Simulation summary

rev-vdW-DF2//r2SCAN+rVV10 run on α-cristobalite SiO2(101) with 4.9 single silanols per nm², etch step (*O)3SiF + H2O(g) → (*O)2SiF(OH) + *OH (H2O breaking the Si-O back bond; biaxially strained by -4%), 1.50 nm² cell (remark: not checked against measurements) finished: reactant adsorption energy (negative if bound) = -0.66 eV, reaction energy from separated reactants to product = -0.31 eV
RPBE//r2SCAN+rVV10 run on (110) ZnF2 surface, ligand transfer F* + SiHCl(CH3)2 → H* + SiFCl(CH3)2, which hands H to a top Zn atom (originally bonded to 5 F), surface unit cell of 1.65 nm² (remark: not checked against measurements) finished: adsorption energy before reaction (negative if bound) = -0.01 eV, net reaction energy including product desorption, relative to the separated reactants = -0.33 eV, reaction energy from the separated reactants to the adsorbed products, before desorption = -0.38 eV, desorption energy of the gaseous reaction product = 0.05 eV
ωB97M-V//r2SCAN+rVV10 run on 2×1-reconstructed 3C-SiC(001) surface, otherwise fully H-terminated, reaction C2H4(g) → C2H4* (addition to dangling bonds; one C atom bonds to the bare site) at a bare Si atom, adjacent Si-H group, surface supercell of 1.52 nm² (remark: not checked against measurements) finished: adsorption energy before reaction (negative if bound) = -0.25 eV, reaction energy relative to the separated reactants = -0.89 eV
HSE06-D3(BJ)//r2SCAN+rVV10 run on (110)-oriented silicon in which every top surface atom carries one H atom, etch step (*Si)(*SiH)2SiF + H2O2(g) → (*Si)(*SiH)SiF(OH) + *SiH(OH) (H2O2 breaking the Si-Si chain bond), 1.25 nm² supercell (remark: not checked against measurements) finished: reactant adsorption energy (negative if bound) = -0.24 eV, reaction energy from separated reactants to product = -4.08 eV
r2SCAN+rVV10 run on β-phase Si3N4(0001) at coverages of 6.0 NH2 nm⁻² and 6.0 NH nm⁻², reaction N-SiHCl2* + H → N-SiCl2* + H2 (hydrogen abstraction by a radical; following N-H* + SiHCl3 → N-SiHCl2* + HCl; the grafted Si is bonded to one NH of the surface), 1.50 nm² surface cell (remark: not checked against measurements; no other adsorption site was searched) finished: reactant adsorption energy (negative if bound) = -0.11 eV
ωB97M-V//r2SCAN+rVV10 run on otherwise bare β2(2×4)-reconstructed GaAs(001) surface, reaction AsH2C(CH3)3(g) + CH3* → AsHC(CH3)3* + CH4(g) (exchange with a surface group; the molecule's H atom bonds to the surface group's C atom, and the rest of the molecule stays on the surface) at a surface Ga atom at the trench's edge, adjacent As-H group, surface supercell of 2.55 nm² (remark: not checked against measurements) finished: adsorption energy before reaction (negative if bound) = -1.11 eV, overall reaction energy, from separated reactants to separated products = -0.32 eV, reaction energy from separated reactants to adsorbed products, before desorption = -0.63 eV, energy cost of desorbing the gaseous product from the surface = 0.31 eV
r2SCAN+rVV10 run on clean adatom-covered Ge(111)-(2×2) surface, reaction H2O(g) → OH* + H* (dissociative adsorption; OH goes to the Ge adatom and H to the Ge rest atom) at an adatom and the nearest rest atom (bare Ge and bare Ge), surface cell area 1.66 nm² (remark: not checked against measurements) finished: adsorption energy before reaction (negative if bound) = -0.28 eV, reaction energy relative to the separated reactants = -0.81 eV
HSE06-D3(BJ)//r2SCAN+rVV10 run on hydroxylated bixbyite In2O3(111) at a bridging-OH density of 3.4 nm⁻², reaction O-H* + SiCl4 → O-SiCl3* + HCl (first ligand exchange), 1.78 nm² surface cell (remark: not checked against measurements; includes a rearrangement of the surface) finished: reactant adsorption energy (negative if bound) = -1.68 eV
ωB97M-V//r2SCAN+rVV10 run on (11-20) face of alpha-AlF3, ligand transfer F* + BCl3 → Cl* + BFCl2, which hands Cl to a top Al atom (originally bonded to 5 F), surface unit cell of 1.39 nm² (remark: not checked against measurements) finished: adsorption energy before reaction (negative if bound) = -1.29 eV, net reaction energy including product desorption, relative to the separated reactants = -0.37 eV, reaction energy from the separated reactants to the adsorbed products, before desorption = -1.06 eV, desorption energy of the gaseous reaction product = 0.69 eV
ωB97M-V//r2SCAN+rVV10 run on Ge(001) surface with a 2×1 surface unit cell and Cl termination, reaction P(SiH3)3(g) + Cl* → P(SiH3)2* + SiH3Cl(g) (exchange with a surface group; the two bonds swap partners) at a surface Sn atom next to Ge, surface cell area 2.56 nm² (remark: not checked against measurements) finished: adsorption energy before reaction (negative if bound) = -0.66 eV, overall reaction energy, from separated reactants to separated products = -0.65 eV, reaction energy from separated reactants to adsorbed products, before desorption = -0.91 eV, energy cost of desorbing the gaseous product from the surface = 0.26 eV
r2SCAN+rVV10 run on bare anatase TiO2 (001) slab, etch step CH2F2(g) → CH2 (on 2 O) + 2 F (each on 1 Ti), with the surface's Ti-O and Ti-O parted (CH2F2 breaking its C-F bond), surface unit cell of 1.28 nm² (remark: not checked against measurements; the surface is metastable, as it has a lower form) finished: adsorption energy before reaction (negative if bound) = -0.73 eV, reaction energy from the separated reactants to the product = -4.45 eV
ωB97M-V//r2SCAN+rVV10 run on amorphous HfO2 with 6.7 F per nm², ligand transfer F* + Ga(CH3)3 → CH3* + GaF(CH3)2, which hands CH3 to a top Hf atom (originally bonded to 5 F and 1 O), 1.19 nm² cell (remark: not checked against measurements; one patch of a glass that a learned potential made; the surface is metastable, as it has a lower form) finished: adsorption energy before reaction (negative if bound) = -0.97 eV, net reaction energy including product desorption, relative to the separated reactants = 0.94 eV, reaction energy from the separated reactants to the adsorbed products, before desorption = -0.65 eV, desorption energy of the gaseous reaction product = 1.59 eV
RPBE//r2SCAN+rVV10 run on pristine TiN(100) surface, reaction TaCl5 → TaCl4* + Cl* (dissociative adsorption), surface cell area 1.16 nm² (remark: not checked against measurements) finished: adsorption energy before reaction (negative if bound) = -2.15 eV, reaction energy relative to the separated reactants = -1.97 eV
r2SCAN+rVV10 run on bare Re(0001), reaction AlMe3 → AlMe2* + Me* (dissociative adsorption), 1.05 nm² cell (remark: not checked against measurements) finished: adsorption energy before reaction (negative if bound) = -2.19 eV, reaction energy relative to the separated reactants = -2.51 eV, energy change from the separated reactants to the product, at the best site located = -2.72 eV
RPBE//r2SCAN+rVV10 run on bare Si0.5Ge0.5(100), with buckled dimers (p(2×2)), etch step CH2F2(g) → CH2F (on 1 Ge) + F (on 1 Si) (CH2F2 breaking its C-F bond), 1.22 nm² cell (remark: not checked against measurements; one random arrangement of the alloy) finished: reactant adsorption energy (negative if bound) = 0.18 eV, reaction energy from separated reactants to product = -1.81 eV
RPBE//r2SCAN+rVV10 run on hydrogen-covered InN(0001), reaction SiH2(g) + H* → SiH3* (insertion in a surface bond) at a surface In atom, three-quarters of the surface atoms H-terminated, A = 1.30 nm² per cell (remark: not checked against measurements; a structure isn't fully relaxed) finished: adsorption energy before reaction (negative if bound) = -1.50 eV, energy change from the separated reactants to the product, at the best site located = -2.60 eV
ωB97M-V//r2SCAN+rVV10 run on GaN(0001) with 3 F per 4 outermost Ga atoms, ligand transfer F* + AlCl(CH3)2 → CH3* + AlFCl(CH3), which hands CH3 to a top Ga atom (originally bonded to 3 N and 3 F), surface unit cell of 1.40 nm² (remark: not checked against measurements; other bonds change too; the polar slab has an unscreened field) finished: adsorption energy before reaction (negative if bound) = -3.07 eV, net reaction energy including product desorption, relative to the separated reactants = -0.84 eV, desorption energy of the gaseous reaction product = 3.60 eV
ωB97M-V//r2SCAN+rVV10 run on (0001) LaF3 surface, ligand transfer F* + HfCl4 → Cl* + HfFCl3, which hands Cl to a top La atom (originally bonded to 9 F), surface unit cell of 1.33 nm² (remark: not checked against measurements) finished: adsorption energy before reaction (negative if bound) = -2.17 eV, net reaction energy including product desorption, relative to the separated reactants = -0.42 eV, reaction energy from the separated reactants to the adsorbed products, before desorption = -2.31 eV, desorption energy of the gaseous reaction product = 1.90 eV
rev-vdW-DF2//r2SCAN+rVV10 run on hydroxylated monoclinic ZrO2(-111), with 2.3 terminal OH, 2.3 bridging OH and 2.3 H2O per nm², reaction O-H* + Ti(OiPr)4 → O-Ti(OiPr)3* + iPrOH (first ligand exchange), 1.33 nm² cell (remark: not checked against measurements) finished: adsorption energy before reaction (negative if bound) = -2.03 eV, overall reaction energy, from separated reactants to separated products = -0.74 eV, reaction energy at the most stable site found, from separated reactants to separated products = -1.80 eV, reaction energy from separated reactants to adsorbed products, before desorption = -1.45 eV, energy cost of desorbing the gaseous product from the surface = 0.71 eV
HSE06-D3(BJ)//r2SCAN+rVV10 run on clean AlAs(001)-c(4×4)β, reaction In(CH3)3(g) → In(CH3)2* + CH3* (dissociative adsorption) at the two atoms of one dimer (bare As and bare As), the dimer is the middle one of its block, 1.28 nm² cell (remark: not checked against measurements) finished: reactant adsorption energy (negative if bound) = -0.76 eV, energy of reaction from the separated reactants to the product, minimized over the sites tried = -1.95 eV
rev-vdW-DF2//r2SCAN+rVV10 run on diamond(100)-(2×1) with each dimer atom capped by one H, etch step (*C)2(*CH)CH + CH3(g) → (*C)2(*CH)C• + CH4(g) (CH3• taking H), 1.01 nm² supercell (remark: not checked against measurements) finished: reactant adsorption energy (negative if bound) = -0.12 eV, energy of the separated products relative to the separated reactants = -0.14 eV, reaction energy from separated reactants to adsorbed products = -0.28 eV, energy required to desorb the volatile reaction product = 0.14 eV